First-principles data

PBEsol run on single Cu adatom on Al-substituted Ru(0001) (Al in 1/4 of the top layer) (remark: the added element's arrangement is assumed) finished: shortest interatomic distance to Ru at the equilibrium adsorption site (lowest in energy) = 2.51 angstrom, adsorption height at the most stable site, measured from the clean surface's topmost atom = 1.78 angstrom, q_Bader at the most stable adsorption site = 0.03 e, magnitude of the adatom's Hirshfeld magnetic moment (spin only) at the lowest-energy site = 0.00 μB